Comparing methods with experiment: density

Pr-123 (Ba2PrCu3O7): expt.: 6.71 g/cm³ | calculated: PBEsol 6.923 g/cm³
γ-FeO(OH) (Cmc21): expt.: 3.961 g/cm³ (lepidocrocite, X-ray); 3.96 g/cm³ (lepidocrocite, γ, calculated from X-ray cell) | calculated: r²SCAN+U+rVV10 4.01 g/cm³; r2SCAN 3.99 g/cm³; r²SCAN+rVV10 4.05 g/cm³; PBE 3.92 g/cm³; r²SCAN+U 3.95 g/cm³
MgCu2 (Fd-3m): expt.: 5.76 g/cm³ (single crystal, 298 K); 5.7924 g/cm³ (single crystal, 200 K) | calculated: r²SCAN+rVV10 6.03 g/cm³; r2SCAN 5.97 g/cm³; PBE 5.76 g/cm³; LDA 6.247 g/cm³; PBEsol 6.013 g/cm³
hexagonal LaBr3: expt.: 5.07 g/cm³; 5.1 g/cm³ (hexagonal, 298 K); 5.2 g/cm³ (single crystal) | calculated: r2SCAN 4.94 g/cm³; r²SCAN+rVV10 5.08 g/cm³; PBE 4.865 g/cm³; HSE06 4.943 g/cm³; PBEsol 5.201 g/cm³